Simulation summary

Ca₃MgCuSe₅ in Imm2 | PBEsol | electronic DOS in a window of about ±0.4 eV centered on the Fermi energy 0.412 states/eV per atom
Hf₃Co₂Ga₄ in P3, point defect V_Co (q = 0) (next to 3 Ga and 6 Hf), 27-atom cell | r²SCAN+rVV10 | electronic DOS in a window of about ±0.4 eV centered on the Fermi energy 0.445 states/eV per atom
TiNi2ZnAl4 in I4/mmm, Sc substituting for Ti, 1 in 4 | PBEsol (remark: doubtful: it relaxed to a cell whose proportions differ from the given one's by over 8%) | electronic DOS in a window of about ±0.4 eV centered on the Fermi energy 0.439 states/eV per atom
FeCoP4 in P2/m | r²SCAN | electronic DOS in a window of about ±0.4 eV centered on the Fermi energy 0.183 states/eV per atom | near-EF spin polarization 26.72 % | maximum local spin moment 0.592 μ_B
CoPt₃ in Pm3̄m | HSE12 | electronic DOS in a window of about ±0.4 eV centered on the Fermi energy 0.477 states/eV per atom | near-EF spin polarization -5.46 % | maximum local spin moment 2.550 μ_B; vs observed: ordered moment 1.64 μB (L1_2 ordered, for Co, bulk, chemically ordered, polarized neutron scattering)
Hf₂Se₃Te in P3m1 | vdW-DF-C09 | electronic DOS in a window of about ±0.4 eV centered on the Fermi energy 0.186 states/eV per atom
Y₆Rh₅Ga in C2/m | r²SCAN | electronic DOS in a window of about ±0.4 eV centered on the Fermi energy 0.516 states/eV per atom
La₃HfBi₅ in P6₃/mcm, point defect Y_La, 1 in 12 | vdW-DF | electronic DOS in a window of about ±0.4 eV centered on the Fermi energy 0.333 states/eV per atom